Calculated properties

According to DFT-PBE, a (0001)-oriented surface of Re (rhenium) (space group P6₃/mmc) (15.7 Å slab) has an average distance from each atom to its closest neighbor of 2.695 Å, a distance between the top and bottom atomic planes of the slab of 13.30 Å and a shortest nearest-neighbor distance of 2.662 Å.
At the DFT-r2SCAN level, YAlN2 (space group P3m1) shows a computed energy band gap of 2.19 eV.
According to PBE+D3(BJ), Sb8Te4SeS7 (space group Pm) has an average volume per atom of 26.5 Å3/atom.
According to DFT-PBEsol, a neutral Sb vacancy (V(Sb)) in a sheet of BiSbSe₃ (periodic cell with 35 atoms) has an E_vac − EF of 5.66 eV.